DFT results

## RhSn4 (I41/acd), (001) surface, 17.4 Å film
WC results
remark: doubtful: it includes the strain energy of another functional's geometry
surface energy: 0.66 J/m²

## CaPd3Au2 (R-3m), (0001) surface, 14.0 Å film
DFT-PBEsol results
surface energy: 1.14 J/m²

## hexagonal CeBr₃(0001) (No. 176), 12.9 Å thick film
MACE-MPA-0 (machine-learned potential) results
surface energy: 0.26 J/m²

## tetragonal PtVNb₆(100) (No. 139), 4.6 Å thick film
r2SCAN+SOC results
remark: doubtful: it includes the strain energy of another functional's geometry
surface energy: 2.27 J/m²